Q: What does LAK on r2SCAN geometries give for an In atom (bonded to 6 O; 2.88 Å from the defect) at interstitial H (charge -1; as a hydroxyl; nearest metals Zn at 2.5 Å, Zn at 2.6 Å, In at 2.7 Å, In at 2.9 Å and Zn at 2.9 Å) in amorphous In-Ga-Zn oxide (In:Ga:Zn = 2:1:3) (remark: such values missed their lab check, which had only other elements; a learned potential made the glass; it may ionize in a larger cell; metals trap two of the electrons, and in HSE06 such forms are almost never as stable as charge +1)?
A: The quadrupole coupling C_Q of ¹¹⁵In is 119 MHz.

Q: What does r2SCAN+rVV10//rev-vdW-DF2 give for WO2Cl2* on W(110) (remark: the same calculation in rev-vdW-DF2 missed its lab check on binding energies; a pose with a barely broken bond is lower; some starts fell apart, so it may be short-lived)?
A: The harmonic free energy of adsorption at 10 Pa (200 °C) is -3.22 eV, the harmonic free energy of adsorption at 10 Pa (300 °C) is -2.94 eV and the harmonic free energy of adsorption at 10 Pa (400 °C) is -2.66 eV.

Q: What does harmonic transition-state theory on rev-vdW-DF2 give for HCOOH* → CHOH* + O* on Ru(10-15) (remark: this method missed its lab check on barriers)?
A: The log10 of the forward rate constant in s⁻¹ (200 °C) is 5.0, the log10 of the forward rate constant in s⁻¹ (300 °C) is 6.3, the log10 of the forward rate constant in s⁻¹ (400 °C) is 7.3, the log10 of the backward rate constant in s⁻¹ (300 °C, per site at unit coverages) is 0.4 and the log10 of the reaction probability per collision from the gas (300 °C) is -0.2.

Task: estimate the r2SCAN-D4//ωB97X-D3(BJ) result for gaseous TaCl5(NMe3) (name: pentachloro(trimethylamine)tantalum) (remark: not checked against measurements).
Answer: vertical ionization energy 9.78 eV, adiabatic ionization energy (the cation is in loosely held pieces) 8.07 eV, vertical electron affinity 1.77 eV, adiabatic electron affinity 2.07 eV and anion vertical detachment energy 2.28 eV